melt-quenched amorphous InGaZnO$_4$ (quench rate 270 K/ps), O atom (bonded to 1 Ga and 3 Zn; 3.94 Å from the defect) at interstitial H (charge +1; as a hydroxyl; nearest metals Ga at 2.3 Å, Zn at 2.5 Å, Zn at 2.6 Å, Ga at 2.6 Å and Zn at 2.8 Å) by HSE06 on r2SCAN geometries (remark: such values missed their lab check; a learned potential made the glass; includes a lasting rearrangement of the glass) => ¹⁷O QCC (C_Q) -3.06 MHz